Simulation summary

At the ωB97M-V//ωB97X-D3(BJ) level, gas-phase protolytic ligand exchange between Ti(CH3)Cl3 and CH3CH(CH3)OH forming Ti(CH3CH(CH3)O)(CH3)Cl2 and HCl (remark: this method missed its lab check on activation energies) shows an activation enthalpy ΔH‡ at 298 K for the singlet pathway from isolated reactants of 9.1 kJ mol⁻¹.
At the DFT-PBEsol level, the band of the rock of CH3 bonded to Al (the lower in wavenumber of 2 such; 2 modes per cell) at the reacting site after the step Hf-O-H* + AlMe3 → Hf-O-AlMe2* + CH4 (earlier: HfCl4 binds at O-H and loses Cl as HCl, then H2O replaces the grafted group's Cl with OH, releasing HCl (three times)) on α-cristobalite SiO2(101) surface with 4.9 single silanol groups per nm² (cell area 1.6 nm²) (remark: not checked against measurements; the product may have lower forms) shows an IR band intensity per simulation cell (electric field along the surface normal) of 8.7 km/mol.
According to HSE06 ΔSCF, an added P atom (bonded to 3 Si at 2.24 to 2.30 Å; 0.9 Å into the Si from the interface) at a Si dangling bond (backed by three Si, a model of the Pb1 centre) with P in place of the Si (charge 0; 0.9 Å into the Si from the interface) in a stack of Si4O5N2-on-silicon system with (001) substrate orientation (remark: atoms' shifts narrowly missed their lab check; one small model of the interface) has a P 2p3/2 BE (vs. Si VBM, calibrated to one measured peak) of 128.28 eV.
At the LAK on r2SCAN geometries level, an O atom (bonded to 4 Zn; 3.85 Å from the defect) at interstitial H (charge +1; as a hydroxyl; nearest metals Zn at 2.4 Å, Zn at 2.4 Å, Zn at 2.5 Å, Zn at 2.6 Å and Zn at 2.8 Å) in amorphous Ga-Zn-O with Ga:Zn = 1:5 (remark: such values missed their lab check; a learned potential made the glass; includes a lasting rearrangement of the glass) shows an electric quadrupole coupling constant C_Q of the O-17 nucleus of -1.62 MHz.
According to HSE06 ΔSCF on r2SCAN geometries, a metal with a share of the trapped electrons at an O vacancy (charge 0) in amorphous InGaZnO_x (In/Ga/Zn molar ratio 5/1/6) (remark: not checked against measurements; a learned potential made the glass; some sites may ionize in a larger cell; some sites include a lasting rearrangement of the glass) has an In 3d core-level binding energy shift relative to the In average in the defect-free film (maximum over 26 sites where the atom is In) of 0.17 eV, an In 3d binding energy shift scatter (1σ, 26 sites where the selected atom is In) of 0.30 eV, an In 3d ⟨ΔE_b⟩ over the 14 sites with bonds to 3 O (zero at the mean In binding energy of the film without defects) of -0.35 eV, an In 3d ⟨ΔE_b⟩ over the 9 sites with bonds to 4 O (zero at the mean In binding energy of the film without defects) of -0.37 eV, an In 3d ⟨ΔE_b⟩ over the 3 sites with bonds to 5 O (zero at the mean In binding energy of the film without defects) of -0.22 eV and a mean Zn 2p core-level binding-energy shift over 9 Zn sites (relative to the Zn mean in the defect-free film) of 0.04 eV.
At the LAK on r2SCAN geometries level, a Ga atom (bonded to 4 O; 2.84 Å from the defect) at an O vacancy (charge 0; the missing O was bonded to 1 Ga and 2 Zn; nearest metals Ga at 1.5 Å, Zn at 1.8 Å, Zn at 2.1 Å, Ga at 2.8 Å and Ga at 3.3 Å) in amorphous Ga-Zn oxide (Ga:Zn = 1:1) (remark: such values missed their lab check; a learned potential made the glass) shows a ⁷¹Ga quadrupolar coupling constant C_Q of 23.1 MHz.
According to DD-PBE0 on HSE06 geometries, the Re_{Si} defect in β-Si3N4 (P6_3/m, no. 176) (charge +1, spin 1, about Cs symmetry, nucleus: Si with 4 N at 1.73 to 1.76 Å, 3.25 Å from the atom with the most spin, mean of 2 alike) has a net unpaired spin inside the atomic Voronoi polyhedron of 0.014 electrons.
At the DFT (r2SCAN) level, a Ga atom (bonded to 5 O at 1.90 to 1.96 Å) (the lower in coupling of 2 such) in amorphous Ga-Zn-O with Ga:Zn = 5:1 (quenched sample no. 4, free of defects) (remark: such values missed their lab check; a learned potential made the glass) shows a ⁷¹Ga quadrupolar coupling constant C_Q of 5.2 MHz and an electric-field-gradient (EFG) asymmetry η of 0.61.
At the harmonic transition-state theory on RPBE//rev-vdW-DF2 level, the reaction AlCl* + H* → Al* + HCl* on Al/Cu-terminated η2-CuAl(001) (axes b < c < a) shows a log₁₀(k_1/s⁻¹), forward step, per site with θ = 1 for each adsorbed reactant, T = 200 °C of -3.1, a log₁₀(k_1/s⁻¹), forward step, per site with θ = 1 for each adsorbed reactant, T = 300 °C of -0.2, a log₁₀(k_1/s⁻¹), forward step, per site with θ = 1 for each adsorbed reactant, T = 400 °C of 1.8 and a log10 of the reverse rate coefficient in s⁻¹ per surface site at 300 °C, for unit coverages of the reacting species of 11.8.
At the LAK ΔSCF on r2SCAN geometries level, an O atom (neighbours Ga at 1.89 Å (which has 4 O), Ga at 1.95 Å (5 O), Ga at 2.13 Å (5 O), In at 2.64 Å (6 O); 1.8 Å from the defect) at an O vacancy (charge +2; the missing O was bonded to 3 Ga; nearest metals Ga at 1.9 Å, Ga at 1.9 Å, Ga at 2.0 Å, Ga at 3.5 Å and Ga at 3.6 Å) in amorphous In-Ga-O with In:Ga = 1:5 (remark: not checked against measurements; a learned potential made the glass; without the cell's charged background, about 0.2 eV higher per unit of positive charge) shows an O 1s binding energy relative to the average for oxygen in the defect-free film of 0.39 eV.
At the r2SCAN ΔSCF on HSE06 geometries level, an O atom (bonded to 1 S at 1.50 Å and 1 Zn at 2.04 Å with an angle of 128°; bonded to the added S; 1.5 Å into the amorphous InGa3Zn2O8 from the interface) at an O vacancy with added S (charge +6; 0.3 Å into the amorphous InGa3Zn2O8 from the interface) in a stack of a-Al2O3 on a-InGa3Zn2O8 (remark: atoms' shifts narrowly missed their lab check; one small model of the interface; includes a wider rearrangement of the stack; an unsure alignment; atoms move off their sites; the passivant doesn't stay bonded at the defect) shows an O 1s core-level shift with respect to the mean binding energy in the interior of a-InGa3Zn2O8 without the defect of 2.04 eV.
According to rev-vdW-DF2, CHCHCO(ads) → CHCHC(ads) + O(ads) on the Ir(100) surface has a length of the breaking C-O bond in the transition state of 2.00 angstrom, an absolute value of the transition-state imaginary frequency, frozen slab of 346 cm-1, a net QTAIM charge on the adsorbate in the transition state of -1.00 e and a ΔZPE‡ (forward) of -0.04 eV.
At the r2SCAN ΔSCF on r2SCAN+rVV10 geometries level, a Si atom (bonded to O and 3 C) of intact adsorbed SiMe3(OH) on Cu(111) (clean surface) (coverage 1.14 × 10¹⁴ cm⁻²) (remark: not checked against measurements) shows an initial-state part of the Si 2p3/2 shift (relative to Si bonded to O and 3 C in gaseous SiMe3(OH), after adding the adsorbate-free surface's work function) of 1.38 eV.
According to r2SCAN+rVV10//rev-vdW-DF2, the reaction Al(CH3)2* + CuI* → Al(CH3)2I* + Cu* on Al/Cu-terminated θ-CuAl2(101) (remark: this method puts whole depositions too far uphill; an adsorbate has partly split) has a reaction energy for separately adsorbed reactants and products of 0.08 eV.
According to PBEsol + harmonic transition-state theory on rescaled r2SCAN geometries and vibrations, B_{i} migration in cubic AlMo3 (Pm-3n, no. 223) (remark: not checked against measurements; most of the impurity would be trapped at vacancies, so a measured diffusivity would be lower) has a log₁₀[D(100 °C)/(m² s⁻¹)] of -14.1, a log₁₀[D(400 °C)/(m² s⁻¹)] of -10.8, a log₁₀[D(800 °C)/(m² s⁻¹)] of -9.3, an Arrhenius activation energy E_a of diffusion at 400 °C of 0.54 eV and a log10 D_0 (D_0 in m²/s, T = 400 °C) of -6.8.
According to harmonic transition-state theory on r2SCAN+rVV10//rev-vdW-DF2, the dissociation of adsorbed H2O into OH* and H* on Ru(0001) bearing 1.3 1,5-cyclooctadiene per nm² (1.59 nm² cell, cod: 1,5-cyclooctadiene) (remark: the same calculation in rev-vdW-DF2 missed its lab check on clean surfaces' barriers) has a log10 k_fwd (s⁻¹) at 200 °C of 6.8, a log10 k_fwd (s⁻¹) at 300 °C of 7.8, a log10 k_fwd (s⁻¹) at 400 °C of 8.5 and a log10 of the reverse rate coefficient in s⁻¹ per surface site at 300 °C, for unit coverages of the reacting species of 2.8.
According to PBEsol on HSE06 geometries, Zr on In's site next to a vacancy of In in bixbyite In2O3 (Ia-3) (charge -1, spin 1/2, on the In site with 6 O at a mean 2.18 Å and the In site with 6 O at a mean 2.19 Å, about C1 symmetry, nucleus: Zr with 6 O at 1.97 to 2.26 Å, part of the defect, 5.37 Å from the atom with the most spin) (remark: this charge is never the stable one; the isotropic part lacks core polarization) has a b(⁹¹Zr) (axial hf coupling, A∥ = a + 2b) of -0.03 MHz.
At the DD-RSH-CAM level, bismuth at the aluminum position in monoclinic GaAl<sub>7</sub>N<sub>8</sub> (Cm) (ordered alloy, Wyckoff position 4b, coordinated by 4 N at an average distance of 1.89 Å) (remark: spin-orbit coupling matters here, and is left out; a charge may not be stable) shows an acceptor level (0/1-) above E_v of 5.25 eV, an acceptor level (0/1-) below E_c of 0.73 eV, a double acceptor level (1-/2-) above E_v of 5.47 eV and a double acceptor level (1-/2-) below E_c of 0.51 eV.
According to DFT (r2SCAN), a Sr_{La}-Zr_{La} pair in A-La2O3 (charge 0, atom: Sr with 7 O at 2.42 to 2.97 Å, part of the defect) has a QTAIM atomic charge of Sr in the ground state of 1.58 e.
At the DD-PBE0 on HSE06 geometries level, a Be_{Si}-N_{C} pair in 4H-SiC (4H polytype, charge 0, spin 1/2, on the hexagonal site of C and the hexagonal site of Si, about Cs symmetry, nucleus: Be with 2 C at 1.81 to 1.82 Å and 1 N at 1.89 Å, part of the defect, 2.22 Å from the atom with the most spin) (remark: the sign means little, as η is near 1) shows a ⁹Be quadrupole coupling constant of 1.28 MHz.
According to r2SCAN on r2SCAN+rVV10 geometries, a free-standing (010) film of 6 cation layers cut from antipolar orthorhombic (Pbca) HfO2 (indexed on a 10.0 × 5.2 × 5.0 Å cell, with 2 HF taken up on each face per 50 Å² cell) (remark: not checked against measurements) has an E_surf (mean of both faces, relative to the crystal and free HF at 0 K) of 0.14 J/m^2, an excess energy over the bulk monoclinic (P21/c) polymorph and free HF molecules at 0 K of 80.7 meV per cation and an energy of the parent bulk crystal relative to the bulk monoclinic (P21/c) phase of 44.1 meV per cation.
At the r2SCAN+rVV10 level, the reaction Mg* + 2 HCl(g) + DME(g) → Mg vacancy holding 2 H + MgCl2(DME)(g) (DME = 1,2-dimethoxyethane) at a top Mg atom (originally bonded to 5 O) on clean MgO(100) surface (1.41 nm² surface cell) (remark: not checked against measurements) shows a ΔE_overall per atom removed of -0.84 eV.
According to G0W0@ωB97X-D3(BJ)//ωB97X-D3(BJ), gaseous Pt(OH)(acac) (name: (acetylacetonato)(hydroxo)platinum) (remark: not checked against measurements) has a binding energy of occupied level 1 counted down from the HOMO, degenerate levels counted once of 8.3 eV, a binding energy of occupied level 2 counted down from the HOMO, degenerate levels counted once of 8.7 eV, a binding energy of occupied level 3 counted down from the HOMO, degenerate levels counted once of 9.1 eV, a binding energy of occupied level 4 counted down from the HOMO, degenerate levels counted once of 9.9 eV, a binding energy of occupied level 5 counted down from the HOMO, degenerate levels counted once of 10.6 eV and a binding energy of occupied level 6 counted down from the HOMO, degenerate levels counted once of 11.3 eV.
At the DD-PBE0 on HSE06 geometries level, the Co_{Sn} defect in rutile SnO2 (charge 0, spin 1/2, about D2h symmetry, nucleus: Co with 6 O at 1.91 to 1.93 Å, part of the defect and with the most spin) shows a net unpaired spin inside the atomic Voronoi polyhedron of 1.151 electrons.
According to HSE06 on r2SCAN geometries, a Zn atom (bonded to 4 O; 3.61 Å from the defect) at interstitial H (charge +1; as a hydroxyl; nearest metals Zn at 2.4 Å, Zn at 2.4 Å, Zn at 2.4 Å, Zn at 2.6 Å and In at 2.7 Å) in amorphous InGaZnO_x (In/Ga/Zn molar ratio 1/1/4) (remark: such values missed their lab check; a learned potential made the glass; includes a lasting rearrangement of the glass) has a ⁶⁷Zn NMR quadrupolar coupling parameter C_Q of 22.1 MHz.
At the r2SCAN-D4/SMD//B3LYP-D4 level, the aqueous cleavage of the Al-N bond of AlF2(H2O)-NHAl(OH)2(H2O) (a cluster model of AlN) by water (3 further explicit waters, in pure water, hydrolysis) (remark: this method missed its lab check; the change with temperature is unreliable; the metal has fewer neighbors than in many solids, so may react far more easily than its film; the metal may hold too few waters; ωB97M-V's barriers on metals are below measured ones; forms with a further bridge, which can be much lower, were left out) shows a log10 of the Eyring rate constant per bond (s⁻¹) in pure water at 80 °C of 4.5 and a log10 of the Eyring rate constant per bond (s⁻¹) in pure water at 160 °C of 6.1.
At the ωB97M-V/SMD//B3LYP-D4 level, the aqueous cleavage of the Si-N bond of Si(NHSiH3)F2-NHSiH3 (a cluster model of silicon nitride) by H2PO4⁻ (3 further explicit waters, etchant at 1 mol/L, an alternative to the lowest path found, associative path) (remark: this method missed its lab check; ωB97M-V's Si-N barriers are far below those from measured etch rates) shows a largest free energy barrier at 25 °C measured from the reactants or any preceding minimum of 38.9 kJ mol⁻¹.
At the DFT (r2SCAN) level, vacancy-mediated migration of Pd in hexagonal Ti3SiC2 (P6_3/mmc, no. 194) (substitutional on the Si site, paired with V_Si) (remark: this method missed its lab check; diffusion in real samples may be far faster) shows an activation energy of diffusion with equilibrium vacancies, referenced to bulk Si of 2.78 eV.
According to DD-r2SCAN, an Al_{Si}-V_{O} pair in tetragonal HfSiO4 (I4_1/amd, no. 141) (most favourable atomic arrangement for each defect charge) (remark: not checked against measurements) has a relaxation volume ΔV_rel of the 0 charge state of 1.5 Å^3.
According to LAK on r2SCAN geometries, an O atom (bonded to 2 In and 1 Ga; 3.29 Å from the defect) at interstitial H (charge +1; as a hydroxyl; nearest metals Ga at 2.2 Å, Zn at 2.4 Å, Zn at 2.4 Å, Zn at 2.5 Å and In at 2.7 Å) in InGaZnO4 (amorphous, quench rate = 3 K/ps) (remark: such values missed their lab check; a learned potential made the glass) has an electric quadrupole coupling constant C_Q of the O-17 nucleus of 2.79 MHz.
According to r2SCAN+rVV10, the band of the O-H stretch of OH bonded to two Al (one mode per cell) at the reacting site after the step O-H* + RuCp2 → O-Ru(C5H5)* + CpH on hydroxylated alpha-Al2O3 (0001) carrying 15.3 × 10¹⁴ bridging OH/cm² (cell area 1.4 nm²) (remark: not checked against measurements; the product may have lower forms) has an IR band intensity per simulation cell (electric field along the surface normal) of 6.8 km/mol.
At the hybrid DFT (HSE06) level, a Ga vacancy with added H near the interface of SiO2 on the polar faces of GaN (3.3 Å into the GaN from interface 1, the Ga face, (0001), of GaN against SiO2) (remark: one site in one model; a broken-symmetry spin state; not checked against measurements) shows a H binding energy at fixed charge state q = +1 (free-atom reference, positive = bound) of 4.78 eV.